Simulation summary

We ran RPBE on a (112) slab of D022 TiAl$_3$ [I4/mmm, tetragonal] (slab: large) and found that its adsorption energy of CO by RPBE is -1.31 eV.

We ran RPBE on Ta$_3$Mo$_2$Os [P-3m1, trigonal] (slab: large) and found that its adsorption energy of CO by RPBE is -1.777 eV.

We ran RPBE on the (0001) surface of Hf6CoAl2 [P-62m] (slab: large) and found that its adsorption energy of CO by RPBE is -2.662 eV.

We ran RPBE on a (010) slab of Hf$_2$Zr$_3$N$_4$ [C2/m, monoclinic] (slab: large) and found that its adsorption energy of CO by RPBE is -2.927 eV.

We ran RPBE on the (001) surface of Au<sub>4</sub>Pd<sub>7</sub>Ce [P-1] and found that its adsorption energy of CO by RPBE is -0.94 eV, its adsorption energy of COOH by RPBE is 0.08 eV and its adsorption energy of CO less that of COOH by RPBE is -1.02 eV.

When the (010) surface of La2Ru [Pnma] is calculated with RPBE, the adsorption energy of CO by RPBE is -1.498 eV.

When TlHo3Te2 [Immm] is calculated with RPBE, the adsorption energy of CO by RPBE is -0.75 eV.

When a (100) slab of Ti$_3$Mo$_3$B$_4$ [Amm2, orthorhombic] is calculated with RPBE, the adsorption energy of CO by RPBE is -3.01 eV.

When the (10-11) surface of YRh6Sb4 [P-6m2] is calculated with RPBE, the adsorption energy of CO by RPBE is -2.10 eV.

When the (110) surface of PdAg2S [Cmcm] is calculated with RPBE, the adsorption energy of CO by RPBE is -0.06 eV, the adsorption energy of COOH by RPBE is 0.52 eV and the adsorption energy of CO less that of COOH by RPBE is -0.58 eV.

When CaNbO$_3$ [Pnma, orthorhombic] is calculated with RPBE (remark: −1.34 eV and −1.56 eV on other faces), the adsorption energy of CO by RPBE is -1.177 eV.

We ran RPBE on the (001) surface of Zn<sub>3</sub>Au<sub>9</sub>Pr [C2/m] and found that its adsorption energy of CO by RPBE is -0.34 eV, its adsorption energy of H2O by RPBE is -0.20 eV and its adsorption energy of CO less that of H2O by RPBE is -0.15 eV.

When CuSn$_2$Sb$_3$ [Cc, monoclinic] is calculated with RPBE (remark: relaxed again to a volume 9% larger than its try's), the adsorption energy of CO by RPBE is -0.50 eV and the adsorption energy of O less that of CO by RPBE is 1.00 eV.

When a (11-20) slab of Hf$_6$NiAl$_2$ [P-62m, hexagonal] is calculated with RPBE, the adsorption energy of CO by RPBE is -3.023 eV.

When a (10-11) slab of Hf$_3$Cu$_4$Ge$_2$ [P-62m, hexagonal] is calculated with RPBE, the adsorption energy of CO by RPBE is -2.02 eV.

When the (113) surface of FeNi9Ga2 [P4/mmm] is calculated with RPBE, the adsorption energy of CO by RPBE is -1.73 eV.

We ran RPBE on a (001) slab of Cu$_3$Ag$_4$ [I4/mmm, tetragonal] (remark: relaxed again to a volume 10% larger than its try's) and found that its adsorption energy of CO by RPBE is -0.02 eV, its adsorption energy of COOH by RPBE is 0.37 eV and its adsorption energy of CO less that of COOH by RPBE is -0.39 eV.

We ran RPBE on a (0001) slab of Ta$_5$Si$_3$N [P6$_3$/mcm, hexagonal] and found that its adsorption energy of CO by RPBE is -1.73 eV.

We ran RPBE on a (010) slab of Rb$_3$AuSi$_4$ [Pmmn, orthorhombic] (remark: relaxed again to a volume 9% larger than its try's) and found that its adsorption energy of CO by RPBE is -0.26 eV.

When Pd5Au7 [C2/m] is calculated with RPBE, the adsorption energy of CO by RPBE is -1.30 eV, the adsorption energy of COOH by RPBE is -0.40 eV and the adsorption energy of CO less that of COOH by RPBE is -0.90 eV.

We ran RPBE on a (102) slab of Ru$_3$Si [P4/mmm, tetragonal] and found that its adsorption energy of CO by RPBE is -1.76 eV.

When the (001) surface of SrNiIr [Imma] is calculated with RPBE, the adsorption energy of CO by RPBE is -2.94 eV.

We ran RPBE on a (100) slab of CuTeSe [P2$_1$3, cubic] and found that its adsorption energy of CO by RPBE is -0.10 eV.

We ran RPBE on a (110) slab of PtAg$_2$S [Cmcm, orthorhombic] and found that its adsorption energy of CO by RPBE is -0.12 eV, its adsorption energy of COOH by RPBE is 0.30 eV and its adsorption energy of CO less that of COOH by RPBE is -0.42 eV.

When a (111) slab of PtCd$_2$In [P4$_2$/mnm, tetragonal] is calculated with RPBE (remark: relaxed again to a volume 9% larger than its try's), the adsorption energy of CO by RPBE is -1.10 eV, the adsorption energy of COOH by RPBE is -0.52 eV and the adsorption energy of CO less that of COOH by RPBE is -0.58 eV.

When a (111) slab of RhIn$_3$ [P4$_2$/mnm, tetragonal] is calculated with RPBE, the adsorption energy of CO by RPBE is -1.48 eV, the adsorption energy of COOH by RPBE is -0.63 eV and the adsorption energy of CO less that of COOH by RPBE is -0.86 eV.

When a (110) slab of chalcopyrite CuAlTe$_2$ is calculated with RPBE (remark: relaxed again to a volume 10% larger than its try's), the adsorption energy of CO by RPBE is -0.48 eV.

When a (100) slab of Nb$_4$O$_5$ [Cmmm, orthorhombic] (slab: large) is calculated with RPBE, the adsorption energy of CO by RPBE is -1.89 eV.

We ran RPBE on a (10-11) slab of PbMo$_6$S$_8$ Chevrel phase and found that its adsorption energy of CO by RPBE is -0.97 eV.

We ran RPBE on the (131) surface of LiRh2Zn3 [Cmmm] and found that its adsorption energy of CO by RPBE is -1.85 eV.

When a (112) slab of Cu$_5$S$_4$ [I-42m, tetragonal] is calculated with RPBE (remark: relaxed again to a volume 8% larger than its try's), the adsorption energy of CO by RPBE is -0.63 eV, the adsorption energy of COOH by RPBE is -0.61 eV and the adsorption energy of CO less that of COOH by RPBE is -0.02 eV.

We ran RPBE on a (021) slab of ZrGe$_2$ [Cmcm, orthorhombic] and found that its adsorption energy of CO by RPBE is -0.793 eV.